Simulation summary

Zn₂Rh₂Mg(100) [P4/mbm], thickness t = 13.8 Å | LDA | work function 4.62 eV
AlGa₂MgCa, (100) thin film, ca. 11 Å thick, outermost aluminum exchanged for germanium | HISS | work function 3.84 eV
Ga₂LaSi₂(10-11) [P-3m1], thickness t = 13.0 Å | r2SCAN | work function 3.76 eV
epsilon-SnAg₃(100) [Pmmn], thickness t = 9.6 Å | r2SCAN (remark: doubtful) | work function 4.49 eV